Calculated properties

| Compound | Symmetry | Theory | C33 [GPa] | C44 [GPa] | Hill-averaged Poisson ratio | Longitudinal wave velocity of the polycrystalline aggregate [km s⁻¹] | Isotropic aggregate V_S [km s⁻¹] | Debye characteristic temperature from elastic data [K] |
|---|---|---|---|---|---|---|---|---|
| Cd2MgPd5 | I4/mmm, No. 139 | r²SCAN | 147.6 | 82.35 | 0.365 | 4.319 | 1.992 | 264.8 |
| C2Ge2TiW3 | P3m1, No. 156 | HSE06 | 330.4 | 168.2 | 0.308 | 5.540 | 2.915 | 411.5 |
| BrCa3Cl2Sb | P4/mmm, No. 123 | HSE06 | 79.59 | 16.48 | 0.230 | 4.552 | 2.695 | 282.1 |
| BaLi2O4Si | I-42m, No. 121 | PBEsol | 133.7 | 31.02 | 0.317 | 5.861 | 3.033 | 439.3 |